DFT results

an O vacancy near the interface of nitrided SiO2 on the polar faces of 4H-SiC, 4.3 Å into the amorphous SiO2 from interface 2, the C face, (000-1), of 4H-SiC against nitrided SiO2, at a site bonded to 2 Si, Fermi level at the VBM of 4H-SiC, against O2 molecules / HSE06 hybrid DFT (remark: one site in one model; not checked against measurements) / formation energy of the +1 charge state 6.31 eV / formation energy of the 0 charge state 5.73 eV
GSFE-curve midpoint (u/b = 0.5, b = 1/6[11-2]) on (111) in random fcc Ag0.75Au0.25, local composition same as the bulk alloy (unsegregated) / r2SCAN meta-GGA (remark: rough) / excess volume of the fault per unit area 0.08 Å
amorphous Si3N4 surface with 4.3 NH2 nm⁻² and 4.3 NH nm⁻², reaction [C6H5S]* + Mo(CO)6 → [C6H5S]Mo(CO)5* + CO at a full inhibitor layer of benzenethiol (bound by PhSH + NH2* → C6H5S* + NH3; 3.4 per nm²), A = 1.16 nm², P = 10 Pa / transition-state theory on rev-vdW-DF2//r²SCAN+rVV10 (remark: not checked against measurements; an unconfirmed saddle; its edge-sharing tetrahedra may be unusually reactive; one patch of a glass that a learned potential made; the slab has a lower form; with estimated vibrations) / activation energy for reaction out of the adsorbed state from the Arrhenius equation at 250 °C 2.78 eV / log10 of the surface reaction rate constant relative to the adsorbed state, k in s⁻¹, T = 250 °C -14.6 / common logarithm of the rate coefficient for the reverse process (per second) at 250 °C 6.5 / log10 of the reactive sticking probability at 250 °C -28.5
amorphous SiO2 surface model (OH coverage = 4.1 nm⁻²), band of the rock of CH3 bonded to C (mixed with the N-C stretch of CH2 bonded to C and N; the 3rd highest in wavenumber of 4 such; 2 modes per cell) at the reacting site after the step O-H* + Hf(NEtMe)4 → O-Hf(NEtMe)3* + HNEtMe, in-plane cell area of 1.5 nm² / r²SCAN+rVV10 (remark: such values missed their lab check in r2SCAN+rVV10; one small patch, and a learned potential made the glass; the product may have lower forms) / mean harmonic wavenumber weighted by IR intensity 891 cm^-1 / harmonic frequency of the deuterated isotopologue (D replacing H) 723 cm^-1
the gas-phase insertion BCl3 + SiCl2 → BCl2SiCl3 / ωB97X-D3(BJ) / length of the first reactant's boron–chlorine bond undergoing reaction 1.74 Å / Mayer bond order of the reacting B-Cl bond in the first reactant 1.33 / Hirshfeld stockholder charge of the first reactant's boron atom 0.16 e
single interstitial Mg atom in a-Ru50Ta50, largest-void insertion with ionic relaxation, mean of the per-site values / PBEsol on r²SCAN geometries (remark: not checked against measurements; a learned potential made the glass) / formation energy with μ_Mg = E(bulk Mg) 0.91 eV
amorphous indium gallium zinc oxide with an atomic ratio of In:Ga:Zn = 2:1:2, O atom (bonded to 1 In and 2 Zn; to 1 In and 3 Zn without the defect; 3.87 Å from the defect) at interstitial H (charge +1; as a hydroxyl; nearest metals Ga at 2.3 Å, Zn at 2.5 Å, In at 2.5 Å, Ga at 2.6 Å and Zn at 2.9 Å) / r2SCAN meta-GGA (remark: such values missed their lab check; a learned potential made the glass; the sign means little, as η is near 1) / ¹⁷O QCC (C_Q) 4.62 MHz / asymmetry parameter of the nuclear quadrupole interaction 0.99
gas-phase reaction BiMe2(OMe) → BiMe2 + OMe / CCSD(T)//PBE0-D3(BJ) (remark: not checked against measurements) / bond strength as the dissociation enthalpy at T = 298 K 254.6 kJ mol⁻¹
orthorhombic Hf0.5Zr0.5O2 between W(001) electrodes with 6.0 more O per nm², O atom (bonded to 2 W at 2.07 to 2.54 Å and 2 Zr at 2.09 to 2.18 Å; 1.7 Å into the orthorhombic Hf0.5Zr0.5O2 from the electrode's outer plane that the polarization points towards) in a stack / r²SCAN ΔSCF (remark: atoms' shifts narrowly missed their lab check; one small model of the interface; the stack has a lower, rebuilt form; the oxide's binding energies are probably too high) / XPS binding energy of O 1s with respect to the Fermi level, calibrated to a single experimental line 530.67 eV
single NH3 molecule on freestanding graphene with a pore formed by removing one six-carbon ring and substituting O for the 6 edge atoms / RPBE-D3(0) on r²SCAN+rVV10 geometries (remark: r2SCAN+rVV10 missed its lab check on the few such cases measured; partly strain, at r2SCAN+rVV10's lattice constant) / permeation TS energy (gas-phase reference) 0.412 eV / energy barrier Eb for crossing the membrane from the physisorption well 0.62 eV
gas-phase ion-pair formation e⁻ + InCl2(NMe2) → InCl2⁻ + NMe2⁺ + e⁻ / CCSD(T)//ωB97X-D3(BJ) (remark: not checked against measurements; a ground state's spin is unsure; the ion is taken intact, though it has a lower isomer) / 0 K thermochemical threshold energy 8.07 eV
Si2Cl6 on free-standing single-layer h-BN, molecular adsorption, coverage 0.74 nm⁻² / r²SCAN+rVV10 / closest nonbonded contact between adsorbate Cl and surface B 3.39 Å / largest Δd(Si-Si) on adsorption 0.030 Å / largest adsorption-induced change in Si-Cl bond length 0.002 Å
ferroelectric lithium tantalate (R3c), Sb_{Ta} / r2SCAN meta-GGA / Bader charge of the Sb atom in charge state 0 3.14 e / Bader charge of the Sb atom in charge state -2 2.15 e
InGaZnO4 (amorphous, low density, 5.24 g/cm³), Zn atom (neighbours O at 1.86, 1.96 and 1.98 Å; nearest metal Zn at 2.87 Å; 2.13 Å from the defect) at an O vacancy (charge +1; the missing O was bonded to 1 In, 1 Ga and 1 Zn; nearest metals In at 1.8 Å, Zn at 2.1 Å, Ga at 2.8 Å, In at 3.0 Å and Ga at 3.3 Å) / HSE06 on r²SCAN geometries (remark: not checked against measurements; a learned potential made the glass; the isotropic part lacks core polarization; this form is never the stable one in HSE06) / ⁶⁷Zn isotropic hf coupling 8.5 MHz / principal ⁶⁷Zn hyperfine coupling constant of smallest magnitude 6.2 MHz / intermediate-magnitude ⁶⁷Zn A-tensor principal component 7.6 MHz / principal ⁶⁷Zn HFCC (largest in magnitude) 11.7 MHz
H-atom loss on electron ionization of gaseous SnH2I (products: SnHI⁺ + H + 2 e⁻) / r²SCAN-D4//ωB97X-D3(BJ) (remark: not checked against measurements) / 0 K thermochemical threshold energy 10.26 eV
the gas-phase reaction EtCpH → cyclo[C(CHCH3)CHCHCHCH] + H2, EtCpH: 1-ethylcyclopentadiene / PBE0-D3(BJ) / imaginary frequency of the transition state (magnitude) 2584 cm^-1 / shortest C-H distance in the transition state (breaking bond) 1.546 Å / longest C-H distance in the transition state (breaking bond) 1.642 Å / H···H distance in the TS, forming bond 0.969 Å
gallium phosphide (F-43m), substitutional S solute on the P site at a coherent (111) twin boundary, polar rotation twin boundary, defect charge +1, with respect to the same defect in the bulk on the lower-energy side / PBEsol on rescaled r²SCAN geometries (VASP) (remark: not checked against measurements; uncertain by about 0.005 eV from the potential step across the fault) / relative energy of the site with local hexagonal stacking 1.2 Å from the fault midplane on the cation-face side -0.019 eV / relative defect energy ΔE at a cubic (k) site 2.0 Å from the fault mid-plane towards the anion-polar face 0.001 eV
clean W(110), surface W atom (bonded to 10 W, and to C and S of the adsorbate; 0.1 Å above the adsorbate-free surface's top heavy atom) beside reacted thiophene (split into C4H4 (on W) and S (on W)), adsorbate coverage of 0.88 per nm² / r²SCAN ΔSCF on r²SCAN+rVV10 geometries (remark: its lab check passed, but had no case like this; other products may be lower) / Fermi-referenced W 4f7/2 XPS binding energy calibrated to a single measured peak 31.33 eV / W 4f7/2 CLS relative to the substrate component -0.06 eV / initial-state W 4f7/2 chemical shift referenced to the substrate signal 0.05 eV / ΔBE_final(W 4f7/2) vs. substrate peak -0.11 eV
rhombohedral lithium niobate (R3c), Si_{Li} / HSE06 hybrid DFT (remark: the host's gap is unsure) / transition level ε(3+/+) measured from the VBM 4.45 eV / transition level ε(3+/+) measured down from the CBM 0.78 eV
O-site vacancy in 1:1 In:Ga amorphous oxide (cation atomic ratio), average over samples, Fermi energy at the conduction band bottom, with respect to ½O2 / HSE06 (relaxed in HSE06) (remark: a learned potential made the glass; not checked against measurements) / E_form,min + E_mig (long-range), charge +2 3.42 eV
gaseous RhF, name: rhodium monofluoride / binary-encounter-Bethe (BEB) theory on Hartree-Fock orbitals with an ωB97M-V threshold (remark: not checked against measurements; Hartree-Fock's electronic state may differ from DFT's) / ⟨σ_ion v⟩ for Maxwellian electrons at kT_e = 2 eV 1.6e-16 m³/s / ⟨σ_ion v⟩ for Maxwellian electrons at kT_e = 3 eV 1.3e-15 m³/s / ⟨σ_ion v⟩ for Maxwellian electrons at kT_e = 5 eV 8.5e-15 m³/s / ⟨σ_ion v⟩ for Maxwellian electrons at kT_e = 10 eV 4.4e-14 m³/s
wurtzite zinc oxide, Cr_{i}, in the most stable geometry along its diffusion pathway / r2SCAN meta-GGA (remark: not checked against measurements) / relaxation volume in charge state +3 with the Fermi level at the valence band maximum 17.4 Å³ / V_rel (q = +3, EF = CBM) 22.3 Å³
rupture of the Si–N linkage of the Si(OH)2-NH moiety in a ring-shaped silicon nitride model cluster, Si(OH)2NH(SiH2NH)2, by the HF2⁻ ion in water, associative pathway, 3 additional explicit waters, etchant concentration 1 mol/L / ωB97M-V/SMD//B3LYP-D4 (remark: this method missed its lab check; ωB97M-V's Si-N barriers are far below those from measured etch rates) / ΔG‡ at 25 °C (maximum rise in G from the reactants or any prior minimum) 57.5 kJ mol⁻¹ / per-bond log10 TST rate (rate in s⁻¹) for 1 M etchant at T = 25 °C 2.7 / log k2 (Eyring, per bond, k2 in M⁻¹ s⁻¹, 25 °C, infinite dilution) 2.7
gas-phase dissociative electron attachment e⁻ + tBu-dad → (CH3)2CNCHCHNC(CH3)3 + CH3⁻, parent molecule: 1,4-di-tert-butyl-1,4-diazabutadiene / PBE0-D3(BJ)//ωB97X-D3(BJ) (remark: not checked against measurements) / 0 K thermochemical threshold energy 2.69 eV